DFT results

orthorhombic NaRhGeO4 in Imma, No. 74 by r²SCAN → bulk/shear modulus ratio 2.43, vl 6.61 km/s, vt 3.41 km/s, Debye velocity 3.81 km/s, θ_Debye 507 K, minimum lattice contribution to the thermal conductivity 1.5 W/(m K)